r2SCAN with HSE06 band edges predicts that N on O's site in MgZnO2 in Pmc21 (an ordered alloy, on the 2a site with 2 Mg + 2 Zn neighbours at a mean 1.98 Å, in the growth that favours it most, with chemical potentials relative to the elements of -1.03 eV for N and -3.28 eV for O) (remark: the host itself is unstable; the chemical potentials are unsure; an unsure finite-size correction; not checked against measurements) has a defect formation energy ΔH<sub>D</sub>,q (q = +5, E<sub>F</sub> = E<sub>V</sub>) of 1.31 eV and a defect formation energy ΔH<sub>D</sub>,q (q = +3, E<sub>F</sub> = E<sub>V</sub>) of 0.65 eV. PBEsol on HSE06 geometries predicts that a vanadium-on-titanium substitution in anatase (titanium dioxide) (charge -1, spin 1, about C2v symmetry, nucleus: Ti with 6 O at 1.93 to 2.01 Å, 3.0 Å from the atom with the most spin, mean of 2 alike) has a ∫(ρ↑ − ρ↓) dV over the atom's Voronoi cell of 0.016 electrons. r2SCAN with a full core hole predicts that an O atom (neighbours Ga at 1.82 Å (which has 4 O), Ga at 1.93 Å (5 O), In at 2.19 Å (5 O), Zn at 2.31 Å (5 O); 2.58 Å from the defect) at an O vacancy (charge +2; the missing O was bonded to 2 In, 1 Ga and 1 Zn; nearest metals In at 2.3 Å, Zn at 2.3 Å, In at 2.9 Å, Ga at 2.9 Å and Ga at 3.4 Å) in amorphous 2:3:1 indium-gallium-zinc oxide (broadened by 1 eV, energy scale aligned to the experimental peak of ZnO) (remark: not checked against measurements; a learned potential made the glass) has an O K-edge absorption cross section at the 1st of 2 peaks of 0.98 Mb and a σ<sub>abs</sub> at O K-edge peak 2 of 2 of 0.94 Mb. HSEsol predicts that a Be<sub>B</sub>-Be<sub>B</sub> pair in cubic boron nitride (global-minimum configuration found for each charge state) (remark: the pair may not be bound; not checked against measurements) has a trap level E<sub>t</sub> − E<sub>v</sub> (2-/-) of 1.33 eV, a rate of change with pressure of E<sub>T</sub> − E<sub>V</sub> for the (-1/-2) level of 2 meV/GPa and a pressure coefficient of the energy separation from the (-1/-2) level up to the CBM of 1 meV/GPa. LAK on r2SCAN geometries gives an O atom (bonded to 3 Ga; 3.06 Å from the defect) at interstitial H (charge +1; as a hydroxyl; nearest metals Ga at 2.5 Å, Ga at 2.5 Å, Zn at 2.9 Å, In at 3.0 Å and In at 4.0 Å) in amorphous 1:2:1 indium-gallium-zinc oxide (remark: such values missed their lab check; a learned potential made the glass; includes a lasting rearrangement of the glass) a ¹⁷O NMR quadrupolar coupling parameter C_Q of 3.92 MHz. RPBE at r2SCAN's lattice predicts that a Si<sub>Zr</sub>-O<sub>i</sub> pair in monoclinic zirconia in P2<sub>1</sub>/c, #14 (charge -2, at a 3-fold site of O, C1 symmetry, local vibrational mode: the 3rd highest of 3) (remark: its lab check passed, but had no case like this; may lie within the host's longitudinal optical band) has a harmonic frequency calculated in the 72-atom host supercell with one k-point of 837 cm-1. HSE06 on r2SCAN geometries gives an In atom (neighbours O at 2.11, 2.13, 2.13, 2.16 and 2.21 Å; nearest metal Zn at 3.02 Å; 6.9 Å from the defect) at an O vacancy holding one H (charge 0; as H on metal; the missing O was bonded to 2 Ga and 1 Zn; nearest metals Ga at 1.8 Å, Ga at 1.8 Å, In at 3.0 Å, Zn at 3.1 Å and Zn at 4.0 Å) in InGaZnO<sub>4</sub> (amorphous, low density, 5.24 g/cm³) (remark: not checked against measurements; a learned potential made the glass; this method's Ga and In couplings were 30 to 70% too small in two measured radicals; the isotropic part lacks core polarization; this form is never the stable one in HSE06) an a<sub>iso</sub>(¹¹⁵In) of 32.7 MHz, a ¹¹⁵In hyperfine interaction along the principal axis of weakest coupling of 32.0 MHz, a principal hyperfine parameter A<sub>ii</sub> of ¹¹⁵In (second largest in magnitude) of 32.1 MHz and a largest-magnitude principal value of the ¹¹⁵In hyperfine tensor of 34.1 MHz. r2SCAN ΔSCF on r2SCAN+rVV10 geometries predicts that a C atom (bonded to 2 H, O and C; one of 3 alike) of intact adsorbed (3-aminopropyl)triethoxysilane on dehydrated a-SiO<sub>2</sub> (strained, exposed Si sites, 1.4 free OH nm⁻²) (surface concentration Γ = 0.69 nm⁻²) (remark: its lab check passed, but had no case like this; one small patch, and a learned potential made the glass; the surface is metastable, as it has a lower form) has a binding energy E<sub>b</sub> of the carbon 1s level with respect to the vacuum level of the surface without adsorbates (calibrated to one measured line) of 292.63 eV. r2SCAN on r2SCAN+rVV10 geometries predicts that a Hf atom (bonded to 4 N) of intact adsorbed Hf(NEtMe)4 on bare Mo(110) (coverage 0.65 per nm²) has a Q<sub>Bader</sub> of Hf (ground state) of 2.14 e, a Bader charge on core-ionised Hf, counting the hole's positive charge of 1.83 e and a number of electrons gained by the adsorbate on core-hole formation from Bader analysis, which overestimates the charge transfer of 1.08. r2SCAN+rVV10 predicts that the reaction O-H* + O-Mg(OH)* → (O)2Mg* + H2O (condensation; following O-H* + MgCp2 → O-Mg(C5H5)* + CpH and then O-Mg(C5H5)* + H2O → O-Mg(OH)* + CpH; the grafted Mg is bonded to one O and two OH of the surface) on hydroxylated MgO(111), with 13.1 bridging OH per nm² (lateral cell size 0.91 nm²) (remark: not checked against measurements; other bonds change too) has an E(separated products) − E(initial state) of 2.38 eV. r2SCAN+rVV10 on r2SCAN geometries gives one impact of a neutral 15 eV Ar atom on clean TiN(100) (0° incidence, targeted 0.1 Å from the highest atom, which is N, passing 0.10 Å from N level with the top and 0.10 Å from Ti 2.2 Å under the top, 0 K slab, when the force on the projectile peaks) (remark: not checked against measurements; one trajectory, not a mean) an E<sub>pot</sub> − E<sub>pot</sub>(slab at rest, projectile at ∞) of 9.86 eV. LC-ωPBE-D3(BJ)/SMD//B3LYP-D4 predicts that the aqueous reaction HOCl + H16OSi10 (SMILES O[Si]12[SiH2][SiH]3[SiH2][SiH]([SiH2][SiH]([SiH2]3)[SiH2]1)[SiH2]2) → HCl + H16O2Si10 (SMILES O[Si]12O[SiH2][SiH]3[SiH2][SiH]([SiH2][SiH]([SiH2]3)[SiH2]1)[SiH2]2) (undissociated solutes at 1 mol L⁻¹ in pure water, no explicit solvent molecules) (remark: checked against only a few measurements) has a reaction Gibbs energy Δ<sub>r</sub>G at 25 °C of -407.3 kJ/mol.